an isolated pair of neutral Na and Cs atoms, lowest electronic state found by scalar-relativistic r²SCAN → highest occupied molecular orbital energy at a separation of 1.2 Å -3.07 eV, highest occupied molecular orbital energy at a separation of 1.3 Å -3.09 eV, highest occupied molecular orbital energy at a separation of 1.4 Å -3.09 eV, highest occupied molecular orbital energy at a separation of 1.5 Å -3.07 eV, highest occupied molecular orbital energy at a separation of 1.6 Å -3.04 eV, highest occupied molecular orbital energy at a separation of 1.8 Å -2.98 eV
isolated neutral As–Rh diatomic system, lowest electronic state identified by scalar-relativistic r²SCAN → highest occupied molecular orbital energy at a separation of 1.3 Å -4.21 eV, highest occupied molecular orbital energy at a separation of 1.4 Å -4.39 eV, highest occupied molecular orbital energy at a separation of 1.5 Å -4.50 eV, highest occupied molecular orbital energy at a separation of 1.6 Å -4.58 eV, highest occupied molecular orbital energy at a separation of 1.8 Å -4.64 eV, highest occupied molecular orbital energy at a separation of 2 Å -4.68 eV